First-principles data

amorphous oxide with a metal composition of In:Ga:Zn = 2:1:3, undefected by r²SCAN (remark: such values missed their lab check; a learned potential made the glass) → maximum mean magnitude of the ⁶⁷Zn nuclear quadrupole coupling constant C_Q over 7 quenched samples 23.1 MHz, 1σ spread in mean magnitude of C_Q for ⁶⁷Zn between 7 independently quenched samples 1.6 MHz, mean size of the quadrupole coupling C_Q of ⁷¹Ga, mean over 7 quenched samples 15.0 MHz, mean size of the quadrupole coupling C_Q of ⁷¹Ga, lowest of 7 quenched samples 13.6 MHz, gallium-71 mean absolute C_Q (max of 7 quenched samples) 16.7 MHz, sample-to-sample 1σ of the mean ⁷¹Ga quadrupolar coupling strength C_Q, 7 quenched samples 1.1 MHz
amorphous oxide of In and Zn in the atomic ratio 1:1, 36 Zn atoms, melt-quench model no. 7, without defects by LAK on r²SCAN geometries (remark: such values missed their lab check; a learned potential made the glass) → mean absolute C_Q(⁶⁷Zn) (all sites) 21.0 MHz, ⁶⁷Zn QCC C_Q (mean magnitude over the 35 atoms with oxygen coordination number 4) 20.8 MHz